formula  system  method  remark  apparent activation barrier, referenced to the gas-phase reactant [eV]
decomposition of surface-bound CH$_3$CH$_2$OH to surface-bound CH$_2$CH$_2$OH and H on Mo(110) with 3.6 coadsorbed PF$_3$ per nm²  1.12 nm² cell  RPBE//rev-vdW-DF2  any barrier to entering the layer is left out  0.69
the reaction CH3CH2OH* → CH3CH2O* + H* on Ru(0001) precovered with 9.8 O per nm²  1.02 nm² cell  r²SCAN+rVV10//rev-vdW-DF2  the same calculation in rev-vdW-DF2 missed its lab check on clean surfaces' barriers; any barrier to entering the layer is left out  -0.09
the reaction Rh(acac)(cod)* → Rh(cyclo[CH2CH2CHCHCH2CHCHCH])(acac)* + H* on Rh(111) precovered with 5.1 O per nm²  1.57 nm² cell, acac: acetylacetonate, cod: 1,5-cyclooctadiene  optB88-vdW//rev-vdW-DF2  the same calculation in rev-vdW-DF2 missed its lab check on clean surfaces' barriers; any barrier to entering the layer is left out  -0.90
the reaction NH3* → NH2* + H* on Ir(211) precovered with 1.6 (Cp) per nm²  1.82 nm² cell  optB88-vdW//rev-vdW-DF2  the same calculation in rev-vdW-DF2 missed its lab check on clean surfaces' barriers; any barrier to entering the layer is left out  -0.18
transfer of one chlorine atom from SiHCl$_3$* to the surface, leaving SiHCl$_2$*, on NiSi(111) (Ni/Si-terminated, 1.7 preadsorbed CH$_2$CHCH$_2$/nm²)  1.16 nm² cell  optB88-vdW//rev-vdW-DF2  the same calculation in rev-vdW-DF2 missed its lab check on clean surfaces' barriers; any barrier to entering the layer is left out; the saddle is mainly another motion than the bond's breaking  -0.28
decomposition of Si$_2$H$_6$* to SiH$_3$SiH$_2$* + H* over silicon-terminated tetragonal MoSi$_2$(112) with preadsorbed bromine (6.5 atoms/nm²)  1.24 nm² cell  rev-vdW-DF2  this method missed its lab check on clean surfaces' barriers; the layer has a lower arrangement that the search missed; the surface itself rearranges  0.56